DFT results

ordered AlTe0.5Se0.5, two-dimensional structure
functional: HSE06
calculated band gap: 2.50 eV